Within TASK, an O vacancy with added H near the interface of monoclinic HfO2(001) on amorphous SiO2 (0.8 Å into the monoclinic HfO2 from interface 2) (remark: one site in one model; the passivant doesn't stay bonded at the defect; includes a wider rearrangement of the stack; its depth differs with its charge; the same calculation in HSE06 missed its lab check) is found to have a trap level Et(+3/+1) above EV of monoclinic HfO₂ of 2.25 eV.